DFT results

formula, symmetry, method, density of states within about 0.2 eV of the Fermi level [states/eV per atom]
cubic lanthanum monoxide, #217, DFT-HSE06, 0.509
Co3InAl2, P4/mmm, r2SCAN-L, 0.489